Computed values

Ni2SbAs [Pmmn, orthorhombic] | r²SCAN | modulus of elasticity in shear: 56 GPa | Young's modulus of elasticity: 148 GPa
Te3S [P3121], temperature: 600, bands: hse06, carriers: electrons, doping: 19 | AMSET without the carriers' screening of phonons (r2SCAN's bands fitted to HSE06's, with spin-orbit coupling) | electron mobility at 600 K (AMSET): 38 cm²/Vs | second-best-axis μ_n at 600 K computed with AMSET: 37 cm²/Vs | polar optical phonon (POP) fraction of intrinsic electron scattering at 600 K: 79 % | intrinsic electron–polar-phonon scattering rate at 600 K: 54.5 per ps | μ_e (n = 10¹⁹ cm⁻³, 600 K, AMSET): 34 cm²/Vs | electrical conductivity σ calculated with AMSET for 10¹⁹ cm⁻³ electron doping at 600 K: 55 S/cm
Ba2La2Nd2Mg3HfTa2O18 [P-3, trigonal] | r²SCAN | ρ_calc: 7.42 g cm⁻³ | energy relative to competing phases: 15 meV atom⁻¹
Ba4SrO4 [I4/m, tetragonal] | r²SCAN | optical transmission window width above the lowest-energy plasmon: 0.00 eV | spectral width of the hyperbolic region: 0.14 eV | chroma: 9 | CIE L*: 43 | redness (a*): -8 | b*: 5
chalcopyrite AgAlTe2, (110)-oriented surface | r2SCAN+rVV10 | γ_surf: 0.43 J/m^2
KNaAl2Sb8 [P2_1/m, monoclinic] | r2SCAN+rVV10 | formation enthalpy: -0.26 eV atom⁻¹
Zr5NbN6 [C2/m] | r²SCAN | net spin moment: 0.00 μB per atom
K2Sn2Se3 [I2_13, cubic] | r²SCAN | modulus of elasticity in shear: 3 GPa | Young's modulus of elasticity: 7 GPa